Task: estimate the HSE06 result for interstitial Ga near the interface of amorphous HfO2 on amorphous In3GaZn2O8 (0.0 Å into the amorphous In3GaZn2O8 from interface 2, bonded to 4 O at charge +3, bonded to 1 Ga + 3 O at charge +1) (remark: one site in one model; a metastable level; the glass itself may hold the carrier; includes a wider rearrangement of the stack; not converged with the cell's size; this method missed its lab check; includes rebonding).
Answer: vertical defect level above the valence band edge of amorphous In3GaZn2O8, charge state +2 to +1 3.13 eV, Franck-Condon relaxation energy in charge state +1 after the vertical transition from +2 0.96 eV, vertical defect level above the valence band edge of amorphous In3GaZn2O8, charge state +1 to +2 0.99 eV, Franck-Condon relaxation energy in charge state +2 after the vertical transition from +1 1.18 eV and ΔQ (+2/+1) 17.8 amu^½ Å